Simulation summary

Within DFT-PBEsol, tetragonal RuCoSi (P4/nmm, No. 129) (+1.5% (001) biaxial strain) is found to have a magnetization M of 0.3 Bohr magnetons per atom.

Within DFT-r2SCAN, tetragonal UIr2Ge2 (I4/mmm, No. 139) (+2% (001) biaxial strain) (remark: not the ground state) is found to have a magnetization M of 0.5 Bohr magnetons per atom.

Within DFT (LDA), TiLiAu (I4mm) (remark: not the ground state) is found to have a magnetization M of 0.0 Bohr magnetons per atom.

Within optB86b-vdW+U, orthorhombic Mn2HfTeO8 (Cmmm, No. 65) (FM state) is found to have a magnetization M of 0.5 Bohr magnetons per atom.

Within DFT-r2SCAN, orthorhombic VAu2 (Cmcm, No. 63) (+2.4% (010) biaxial strain) is found to have a magnetization M of 0.0 Bohr magnetons per atom.

tetragonal RuCo2NiAl4 (P4/mmm, No. 123) (+1.2% (100) biaxial strain) was studied in DFT-HSE06, where its magnetization M equals 0.2 Bohr magnetons per atom.

orthorhombic Na2CuBr4 (Cmmm, No. 65) was studied in BEEF-vdW, where its magnetization M equals 0.1 Bohr magnetons per atom.

tetragonal UNi2P2 (P4/nmm, No. 129) was studied in LDA+SOC, where its magnetization M equals 0.3 Bohr magnetons per atom.

Within DFT-HSE06, rhombohedral Fe3N8 (R-3m, No. 166) (120° magnetically ordered state) is found to have a magnetization M of 0.0 Bohr magnetons per atom.

tetragonal NbMoGa6 (P4/mmm, No. 123) was studied in DFT (LDA), where its magnetization M equals 0.0 Bohr magnetons per atom.

Within DFT-r2SCAN, trigonal TiVHf2S8 (P-3m1, No. 164) is found to have a magnetization M of 0.1 Bohr magnetons per atom.

rhombohedral Ca2OsBiO6 (R-3, No. 148) (-2% (0001) biaxial strain) was studied in DFT (LDA), where its magnetization M equals 0.3 Bohr magnetons per atom.

orthorhombic LiNi5 (Cmmm, No. 65) was studied in DFT-r2SCAN, where its magnetization M equals 0.5 Bohr magnetons per atom.

rhombohedral Mn4SnSe8 (R-3m, No. 166) (FM state) was studied in DFT-r2SCAN, where its magnetization M equals 1.1 Bohr magnetons per atom.

orthorhombic V4CdO10 (Amm2, No. 38) (+1.5% [001] uniaxial strain, lateral dimensions fixed) was studied in HSE12, where its magnetization M equals 0.1 Bohr magnetons per atom.

Within DFT-PBEsol, tetragonal ScFe2Ga4 (I4/mmm, No. 139) (pressure: 8 GPa) is found to have a magnetization M of 0.5 Bohr magnetons per atom.

Within DFT-r2SCAN, monoclinic Co2Pt5Ni3 (C2/m, No. 12) is found to have a magnetization M of 0.9 Bohr magnetons per atom.

trigonal W2CrTe4Se2 (P3m1, No. 156) (FM state) was studied in DFT-r2SCAN, where its magnetization M equals 0.2 Bohr magnetons per atom.

monoclinic FeMnPtPd2Ni3 (Pm, No. 6) (pressure: 6 GPa) was studied in DFT-PBEsol, where its magnetization M equals 1.2 Bohr magnetons per atom.

Within v2-sregTM, CrTa2CN2 (I4/mmm) is found to have a magnetization M of 0.3 Bohr magnetons per atom.

Within DFT-r2SCAN, tetragonal SrMgCoGa2 (P4/mmm, No. 123) (magnetic moments reversed on every other (100) plane) is found to have a magnetization M of 0.0 Bohr magnetons per atom.

tetragonal Ti2CoAl5 (P4/mmm, No. 123) (pressure: 4.5 GPa) was studied in DFT-PBEsol, where its magnetization M equals 0.1 Bohr magnetons per atom.

Within DFT-PBEsol, orthorhombic Eu2CuAu3Sn4 (C222, No. 21) (keeping the Eu2CuAu3Ge4 lattice) is found to have a magnetization M of 1.4 Bohr magnetons per atom.

Measurements on TaCo2Al (Fm-3m) find a saturation moment per atom of 0.375 μB (L2_1). Within DFT-PBEsol, L21 TaCo2Al is found to have a magnetization M of 0.5 Bohr magnetons per atom.

Within DFT-PBEsol, hexagonal MnMoIr6 (P-6m2, No. 187) (spiral order, spins rotating in 120° steps) is found to have a magnetization M of 0.0 Bohr magnetons per atom.

VCrIr6 (P4/mmm) was studied in mTASK, where its magnetization M equals 0.2 Bohr magnetons per atom.

Within AM05, orthorhombic FeTe (iron telluride) (Cmcm, No. 63) is found to have a magnetization M of 0.0 Bohr magnetons per atom.

cubic MnTaMoIr (F-43m, No. 216) was studied in MS-B86bl (remark: doubtful), where its magnetization M equals 0.8 Bohr magnetons per atom.

Within DFT (LDA), tetragonal Co2NiIn3 (P4/mmm, No. 123) is found to have a magnetization M of 0.1 Bohr magnetons per atom.

Ca2Co3Cd (R-3m) (spins up-up-down) was studied in DFT (LDA), where its magnetization M equals 0.1 Bohr magnetons per atom.

PbReF6 (R-3) was studied in HLE17, where its magnetization M equals 0.4 Bohr magnetons per atom.

wolframite-type iron vanadate was studied in DFT-r2SCAN, where its magnetization M equals 0.8 Bohr magnetons per atom.